Formula  System  Method  Remark  Mean ICOHP of the intact Mo–Mo back bonds before modification, for surface Mo bonded to 2 N of the added atoms [eV]  Bond-averaged ICOHP for intact back bonds from surface Mo with 2 added N to neighboring Mo, after modification [eV]
initially bare Mo(211), after adsorbing 8.3 N per nm²  0.97 nm² cell  r2SCAN+rVV10  a rebuilt layer, which a real surface needn't reach; from a provisional projection; r2SCAN+rVV10's magnetism here may be an artefact  -2.43  -1.69